First-principles data

Task: estimate the HSE06 on r2SCAN geometries result for an In atom (bonded to 4 O; 2.59 Å from the defect) at interstitial H (charge +1; as a hydroxyl; nearest metals In at 2.6 Å, In at 2.6 Å, Zn at 3.7 Å, Zn at 3.7 Å and Zn at 3.8 Å) in a-InGaZnO₄ at a low density of 4.75 g/cm³ (remark: such values missed their lab check, which had only other elements; a learned potential made the glass; the sign means little, as η is near 1).
Answer: QCC C_Q for In-115 -221 MHz